First-principles data

Compound & System & Theory & Remark & Result \\
\hline
Nb substituting for one Ru atom at a depth of 0.3 Å in Ru(10-11) & - & r²SCAN+rVV10 on rescaled rev-vdW-DF2 geometries & the same calculation in rev-vdW-DF2 missed its lab check on pure metals & substitution energy (Nb taken from solid Nb, Ru returned to solid Ru) -0.83 eV; segregation energy (from the like site 4.4 Å deep, negative if this site is favored) -0.19 eV \\
amorphous ternary oxide containing indium and zinc in a mole ratio of 1 to 1 & O atom (bonded to 4 In; 2.73 Å from the defect) at an O vacancy holding two H (charge 0; as two H on metals; the missing O was bonded to 2 In and 2 Zn; nearest metals Zn at 2.0 Å, In at 2.1 Å, Zn at 2.5 Å, In at 2.7 Å and In at 3.4 Å) & r2SCAN meta-GGA & such values missed their lab check; a learned potential made the glass; the structure isn't a minimum in HSE06 & quadrupole coupling C_Q of ¹⁷O -2.44 MHz; field-gradient asymmetry η 0.77 \\
gaseous B(SH) & name: (sulfanyl)boron & binary-encounter-Bethe (BEB) theory on G0W0 levels//ωB97X-D3(BJ) & this method missed its lab check & peak total electron-impact ionization cross section 6.24 Å² \\
Si(100)-(2×1):H,OH with one of each on every dimer and all OH along the same edge of the row & Hf atom (bonded to 4 N, and to O of the surface) of intact adsorbed Hf(NEtMe)4, surface concentration Γ = 0.42 nm⁻² & r²SCAN ΔSCF on r²SCAN+rVV10 geometries & its lab check passed, but had no case like this; the surface is metastable, as it has a lower form; its calibration, in a metal, may not carry over; at best metastable, as a reacted form is lower; less sure for a transition metal in a compound & core-level Hf 4f7/2 binding energy (from the vacuum level of the adsorbate-free surface, calibrated to one measured line) 19.95 eV \\
surface reaction SiI$_2$CH$_3$_ads → SiICH$_3$_ads + I_ads on tetragonal MoSi$_2$(110) terminated by both Mo and Si atoms & - & r²SCAN+rVV10//rev-vdW-DF2 & the same calculation in rev-vdW-DF2 missed its lab check; further bonds break past the saddle; the top lies below the separated reactants or products & activation barrier from the adsorbed reactant 0.15 eV \\
bare anatase TiO$_2$(101) & band of the Mo-O stretch of O bonded to Mo (one mode per cell) at the reacting site after the step MoO2Cl* → MoO2* + Cl* (earlier: MoO2Cl2 dissociates at its bond to Cl), computational cell 1.2 nm² in area & rev-vdW-DF2 & not checked against measurements; the product may have lower forms & infrared intensity (per cell, field normal to the surface) 66 km/mol \\
O*-assisted transformation of adsorbed Pt(acac) into Pt(CH$_3$C(O)CHC(CH$_2$)O)* on Pt(111), with OH* as co-product & acac: acetylacetonate & rev-vdW-DF2 & the barrier may be too low, as DFT didn't follow the whole path & C-H distance in the transition state (breaking bond) 1.59 Å; H-O distance in the transition state (forming bond) 1.09 Å; magnitude of the transition state's imaginary frequency (rigid slab) 155 cm-1; net Bader charge on the adsorbate in the transition state -0.37 e; zero-point correction to the forward barrier -0.13 eV \\
amorphous ternary oxide containing indium and gallium in a mole ratio of 1 to 5 & O atom (bonded to 1 In and 3 Ga at 1.98 to 2.28 Å), quenched, defect-free, sample ID 7 & r2SCAN meta-GGA & such values missed their lab check; a learned potential made the glass & quadrupole coupling C_Q of ¹⁷O -2.40 MHz; field-gradient asymmetry η 0.37 \\